{"compound": "a-SiO₂ slab with 4.1 surface OH per nm²", "system": "reaction O-H* + Ru(tmm)(CO)3 → O-Ru(CO)3(tmm·H)* (Ru(tmm)(CO)3 = tricarbonyl(trimethylenemethane)ruthenium) at a full inhibitor layer of trimethoxy(phenyl)silane (bound by SiPh(OMe)3 + H* → SiC8H11O2* + CH4O; 2.1 per nm²), cell footprint 1.45 nm²", "method": "r2SCAN+rVV10", "remark": "one patch of a glass that a learned potential made; the slab has a lower form", "d(H–C) of the reacting pair at the TS [Å]": 1.16, "d(Ru–O) of the reacting pair at the TS [Å]": 3.05, "d(O–H) of the reacting pair at the TS [Å]": 1.82, "d(Ru–C) of the reacting pair at the TS [Å]": 2.48}